At the r2SCAN+rVV10 level, RuO4 adsorbed at the bare (0001) face of α-Al2O3 (adsorbed as the whole molecule, 0.73 per square nanometre) (remark: not checked against measurements; the gap nearly closes, so it's sensitive to the cell and method) shows an adsorption energy, defined as E(adsorbate/surface) − E(surface) − E(free adsorbate) of -1.56 eV.